Simulation summary

formula	space group	method	remark	result
Al2 Ca3 P4	C2/c	r²SCAN	-	κL along a at 300 K (BTE, r2SCAN) 2.79 W/(m·K); κph(300 K) parallel to b from the Peierls–Boltzmann equation at the r²SCAN level 2.77 W/(m·K); κL along c at 300 K (r2SCAN-BTE) 2.35 W/(m·K); κ-weighted median phonon MFP (r2SCAN, BTE, 300 K) 23.9 nm; average LTC at 300 K excluding isotope scattering, from r2SCAN Boltzmann transport calculations 2.65 W/(m·K); four-phonon scattering rate of heat-carrying phonons normalized to their total rate at 300 K (Boltzmann equation, r2SCAN functional) 15.0 %
In1 Pa1	P-6m2	r²SCAN	-	mass density 11.64 g/cc; signed distance to the hull of all other phases (positive above) 49 meV atom⁻¹; cohesion energy 4.47 eV atom⁻¹; DOS(EF) 1.37 per eV per atom
nickel(II) metavanadate (NiV2O6)	P-1	Boltzmann equation in r2SCAN+U	without scattering by spins	lattice thermal conductivity anisotropy κ_max/κ_min at 300 K (r2SCAN+U, BTE) 1.47; r2SCAN+U BTE phonon thermal conductivity κph in the direction of poorest heat conduction at 300 K 4.65 W/(m·K); average κ_lat (r2SCAN+U, 300 K) 5.80 W/(m·K)
Zn4BeS5	I-4m2	r2SCAN+rVV10	-	E_f -1.01 eV atom⁻¹
Al2 Cu1 Se4	I-42m	r2SCAN+rVV10	-	mean atomic volume 22.9 Å³/atom
Cu1 Ni2 Zr2	Immm	r²SCAN	-	net magnetic moment μ 0.00 μB/atom
C2 In1 V5 (013) surface	Immm	r²SCAN	-	electron work function 3.88 eV
Cu17 Sc2	P63/mmc	r²SCAN	-	mass density 7.95 g/cc; signed distance to the hull of all other phases (positive above) 37 meV atom⁻¹; cohesion energy 3.98 eV atom⁻¹; DOS(EF) 0.45 per eV per atom